{"formula": "K2BaZn2S4", "sg": "C2/m", "xc": "r2SCAN+rVV10", "electron density of states mass [m_e]": 0.34, "effective density of conduction states at 300 K [per cm³]": 5e+18, "distance to the next conduction band [eV]": 0.59, "hole mass [m_e]": 1.2, "hole density of states mass [m_e]": 2.6, "effective density of valence states at 300 K [per cm³]": 1.1e+20}
{"formula": "Br6ScY", "sg": "C2", "xc": "r2SCAN+rVV10 shifted to the HSE06 gap", "onset of direct absorption at 1 per μm [eV]": 4.54, "calculated onset above band gap [eV]": 0.24, "onset of direct absorption at 10 per μm [eV]": 4.63, "direct absorption at 589 nm [per μm]": 0.00, "efficiency of an ideal solar cell 0.5 μm thick by direct absorption [%]": 0.0}
{"formula": "Cu3F12Na4Tl", "sg": "Im-3", "xc": "r2SCAN+U", "plasma frequency [eV]": 0.18, "rms Fermi velocity [×10⁵ m/s]": 0.12, "resistivity times mean free path [×10⁻¹⁶ Ω m²]": 183, "spin polarisation of current [%]": 100}
{"formula": "As2SrZn", "sg": "Pnma", "xc": "r2SCAN", "colour CIELAB (L*)": 67, "colour CIELAB (a*)": 0.00, "colour CIELAB (b*)": -5, "colour CIELAB (C*)": 5}
{"formula": "Br5FHfRb2", "sg": "I4mm", "xc": "r2SCAN+rVV10", "electron effective mass [m_e]": 1.50}
{"formula": "Ag5BaSn7", "sg": "Imm2", "case": "119Sn Mössbauer spectrum", "xc": "r2SCAN", "mean isomer shift against CaSnO3 or SnO2 [mm/s]": 2.62}
{"formula": "As2Ni8Pt", "sg": "Cm", "xc": "r2SCAN", "mean Bader charge (Ni) [e]": 0.12, "mean Bader charge (Pt) [e]": -0.67, "mean Bader charge (As) [e]": -0.13}
{"formula": "Ca2IrZn", "sg": "R3m", "case": "193Ir Mössbauer spectrum", "xc": "r2SCAN+rVV10", "isomer shift against Ir metal (Ir) [mm/s]": 1.51}